First-principles data

## SiO2(101) (α-cristobalite, 4.9 single silanols/nm²), reaction O-W(NtBu)2(NMe2)* + H2 → O-WH(NtBu)2* + HNMe2 (co-reactant's ligand exchange; following O-H* + W(NtBu)2(NMe2)2 → O-W(NtBu)2(NMe2)* + HNMe2; the grafted W is bonded to one O of the surface), 1.63 nm² cell
r2SCAN+rVV10 results
length of the new W-H bond in the product: 1.70 Å